Simulation summary

| Crystal | Space group | System | Functional | Theoretical energy gap [eV] | measured |
|---|---|---|---|---|---|
| V2MoO8 | Cmm2 | - | hybrid DFT (HSE06) | 2.23 | - |
| YPd6Zn | P4/mmm | - | hybrid DFT (HSE06) | 0.00 | - |
| CH2ClF | P21 | at 1 GPa | rVV10 | 5.81 | - |
| Ti3VCN3 | R3m | - | hybrid DFT (HSE06) | 0.00 | - |
| ordered Rb0.5K0.5NaSe | P4mm | - | DD-r2SCANH | 4.12 | - |
| Ti4Nb3MoN4 | I4mm | - | DFT (r2SCAN) | 0.00 | - |
| YPd2Sn | Fm-3m | - | DFT (r2SCAN) | 0.00 | band gap 0 eV (D0_3 (BiF3 type), a metal, no gap) |
| Ti2IrCu5 | C222 | - | rev-vdW-DF2 | 0.00 | - |
| CdY2O4 | Cmcm | - | HLE17 | 3.68 | - |
| WTe2 | P-6m2 | - | r2SCAN+rVV10 | 1.02 | WTe2 (1T'): band gap 0.06 eV (monolayer, film, epitaxial, approximate, spin-orbit gap, STS and ARPES) |
| PdPt2Te3Se3 | R3 | - | MS-PBEl | 0.00 | - |
| c-BN | - | +1% biaxial strain in the (111) plane | DD-RSH-CAM | 6.62 | unstrained BN (cubic, F-43m): band gap 6.4 eV |